First-principles data

1. orthorhombic Ca2LaIr in Pnma, no. 62: vdW-DF-cx formation energy -0.35 eV per atom
2. Ga4P3N in Amm2: r2SCAN+rVV10 formation energy -0.37 eV per atom
3. AuIn3O6 in P-1: hybrid DFT (HSE06) formation energy -1.17 eV per atom
4. L21 Fe2CrAl: DFT (r2SCAN) formation energy 0.00 eV per atom
5. monoclinic Ti3BiTe in P2_1/m, no. 11: DFT (r2SCAN) formation energy -0.46 eV per atom
6. chalcopyrite AgAlS2: HSE06+D3 formation energy -0.88 eV per atom
7. tetragonal ordered Mg0.5Zn0.5Se in P-4m2, no. 115: r2SCAN+rVV10 formation energy -1.12 eV per atom
8. hexagonal Th6IrSn2 in P-62m, no. 189: DFT (r2SCAN) formation energy -0.58 eV per atom
9. triclinic SrY2Si3O10 in P-1, no. 2: DFT (r2SCAN) formation energy -3.44 eV per atom
10. rhombohedral Cs4Tl2O in R-3m, no. 166: DFT (r2SCAN) formation energy -0.60 eV per atom
11. tetragonal KInTe2 in I4/mcm, no. 140: DFT (r2SCAN) formation energy -0.89 eV per atom
12. La4Sb3S in P2/c: r2SCAN+rVV10 formation energy -1.73 eV per atom